Computed values

With r2SCAN meta-GGA, we obtain for the iridium platinum boride Ir₃PtB₃ (No. 148) a bulk modulus of 231 GPa.
With r2SCAN meta-GGA, we obtain for SeSiZr (No. 129) a bulk modulus of 73 GPa. As measured, it has a bulk modulus of 80 GPa (tetragonal P4/nmm, 298 K, Birch-Murnaghan fit, B0' = 16, high-pressure synchrotron XRD).
With r2SCAN+rVV10, we obtain for the chromium tin telluride Cr₄SnTe₈ (No. 166) a bulk modulus of 33 GPa.
With r2SCAN meta-GGA, we obtain for Sr2AgZn4Si3 (P-4m2) a bulk modulus of 71 GPa.
Calculations on ordered Sr₀.₅Ca₀.₅Sn (No. 26) with r2SCAN meta-GGA yield a bulk modulus of 38 GPa.
With r2SCAN meta-GGA, we obtain for Cu6MnTaSe8 (F-43m) a bulk modulus of 36 GPa.
With r2SCAN+rVV10, we obtain for As₃Ba₂La₄N₂ (No. 139) a bulk modulus of 60 GPa.
With r2SCAN meta-GGA, we obtain for the La-Pd-Ag-Sn compound La₂Pd₃AgSn₄ (No. 115) a bulk modulus of 95 GPa.